Simulation summary

Compound & System & Functional & Remark & Result \\
\hline
SiGe(110) contacted by ZrNi$_2$Ga & - & r2SCAN with HSE06 band edges & this method failed its lab check & n-SBH 0.56 eV; p-SBH 0.47 eV \\
6H-SiC(000-1) contacted by Dy & - & r2SCAN with HSE06 band edges & this method failed its lab check; 4f levels left out & n-SBH 1.89 eV; p-SBH 1.02 eV \\
P4/mmm NbRu(111) on P-3m1 Pr2O2S(01-11) & - & r2SCAN+rVV10 & - & d$_{min}$ (film–substrate) 2.04 Å; interfacial dipole shift 1.41 eV \\
TiAlN$_2$(001) [rock salt (100)]/Ti$_5$Si$_3$(10-10) interface & - & r2SCAN+rVV10 & - & work of separation W$_{sep}$ 3.60 J/m^2; d$_{min}$ (film–substrate) 2.16 Å; Φ(TiAlN$_2$) − Φ(Ti$_5$Si$_3$) -2.00 eV \\
Rh(111) on SiC(110) (zinc blende structure) & - & r2SCAN+rVV10 & - & interlayer distance at the interface 1.95 Å \\
AlGaN$_2$(000-1) contacted by LaPd$_5$ & - & r2SCAN with HSE06 band edges & this method failed its lab check & n-SBH 2.90 eV; p-SBH 1.28 eV \\
monolayer ZrSe3 on VTe2 & - & r2SCAN+rVV10 & - & unrelaxed work of adhesion 0.286 J/m^2; equilibrium interlayer distance d$_{eq}$ 3.628 Å; contact work function 4.817 eV; vacuum-level shift ΔE$_{vac}$ upon sheet adsorption 0.110 eV \\
largely disordered Pb$_3$Al–a-ZrO$_2$ interface & - & r2SCAN with HSE06 band edges & a learned potential made the glass; doubtful & p-SBH 4.001 eV \\
Ag(110)/single-layer SnS & - & r2SCAN+rVV10 with HSE06 band edges & this method failed a lab check: a barrier's change between two contacts, against spectra & n-SBH 0.723 eV; p-SBH 1.415 eV \\
InAsSb (12.5% Sb)/AlGaSb (68.75% Al) heterostructure, (110) orientation, at the in-plane lattice constant of Al$_{0.6875}$Ga$_{0.3125}$Sb & - & HSE06+SOC & - & ΔE$_c$ (Al$_{0.6875}$Ga$_{0.3125}$Sb relative to InAs$_{0.875}$Sb$_{0.125}$) 1.426 eV; ΔE$_v$ (InAs$_{0.875}$Sb$_{0.125}$ relative to Al$_{0.6875}$Ga$_{0.3125}$Sb) -0.179 eV; calculated band gap E$_g$ of InAs$_{0.875}$Sb$_{0.125}$ 0.118 eV; calculated band gap E$_g$ of Al$_{0.6875}$Ga$_{0.3125}$Sb 1.365 eV \\
Sn(100)/CdTe(110) interface & - & r2SCAN+rVV10 & this method failed a lab check: work of separation & work of separation W$_{sep}$ 0.42 J/m^2 \\
a-Hf$_{0.7}$Ge$_{0.3}$O$_2$–single-layer MoSe$_2$ interface & - & r2SCAN with hybrid band edges & a learned potential made the glass; this method failed its lab check & conduction-edge offset (barrier for electrons) 1.415 eV; valence-edge offset (barrier for holes) 2.844 eV \\
bcc W(110)/La$_3$TaO$_7$(001) interface & - & r2SCAN+rVV10 & - & d$_{min}$ (film–substrate) 1.92 Å \\
Zn$_{0.6875}$Mg$_{0.3125}$S$_{0.125}$Te$_{0.875}$/In$_{0.125}$Al$_{0.5}$Ga$_{0.375}$Sb heterostructure, (110) orientation, at the in-plane lattice constant of GaSb & - & HSE06+SOC & - & ΔE$_v$ (Zn$_{0.6875}$Mg$_{0.3125}$S$_{0.125}$Te$_{0.875}$ relative to In$_{0.125}$Al$_{0.5}$Ga$_{0.375}$Sb) -0.953 eV; calculated band gap E$_g$ of Zn$_{0.6875}$Mg$_{0.3125}$S$_{0.125}$Te$_{0.875}$ 2.096 eV; calculated band gap E$_g$ of In$_{0.125}$Al$_{0.5}$Ga$_{0.375}$Sb 1.055 eV \\
Ti$_2$AlC(0001) contact on SrZnF$_4$(101) & - & r2SCAN+rVV10 with HSE06 band edges & this method failed a lab check: a barrier's change between two metals on one substrate & n-SBH 0.89 eV; p-SBH 6.77 eV \\
InAlAs$_2$(001) contacted by HfSn & - & r2SCAN & - & interfacial energy per unit area (γ$_{int}$) 0.45 J/m^2 \\
FeTi–a-Al$_2$O$_3$ interface & - & r2SCAN with HSE06 band edges & a learned potential made the glass; doubtful & p-SBH 4.829 eV \\
TbVO$_4$(110) on top of Ca$_2$Si(100) & - & r2SCAN+rVV10 with HSE06 band edges & 4f levels left out & ΔE$_v$ (TbVO$_4$ relative to Ca$_2$Si) -4.31 eV; ΔE$_c$ (TbVO$_4$ relative to Ca$_2$Si) -0.53 eV \\
NiSi$_2$(110) contact on ZnSiN$_2$(010) & - & r2SCAN+rVV10 with HSE06 band edges & this method failed a lab check: a barrier's change between two metals on one substrate & n-SBH 2.01 eV; p-SBH 2.87 eV \\
β-(In0.125Ga0.875)2O3/β-(Al0.125Ga0.875)2O3 heterostructure, (001) orientation, at the in-plane lattice constant of β-(Al0.125Ga0.875)2O3 & - & a dielectric-dependent hybrid+SOC & this method failed a lab check: barrier for holes & ΔE$_v$ (β-(In0.125Ga0.875)2O3 relative to β-(Al0.125Ga0.875)2O3) 0.004 eV \\
Pm-3m SrZrO3(110) on C2/m BaBiO3(10-1) & - & r2SCAN+rVV10 with HSE06 band edges & - & ΔE$_v$ (SrZrO$_3$ relative to BaBiO$_3$) -2.00 eV; ΔE$_c$ (SrZrO$_3$ relative to BaBiO$_3$) 2.26 eV \\
chlorine interstitial at the NiSi(001)/Si(001) interface & 1.12 × 10¹⁴ atoms per square centimeter & r2SCAN & another sort of site lies lower; an idealized interface; this method failed its lab check & electron Schottky barrier height 0.54 eV; Φ$_{Bp}$ 0.24 eV \\
TaN(10-10) (P-6m2)/NiO(100) interface & - & r2SCAN+rVV10 & this method failed a lab check: work of separation & work of separation W$_{sep}$ 2.89 J/m^2 \\
TaIr$_3$(111)/ZnPdF$_6$(01-12) interface & - & r2SCAN+rVV10 & - & d$_{min}$ (film–substrate) 1.87 Å; interfacial dipole shift -2.22 eV \\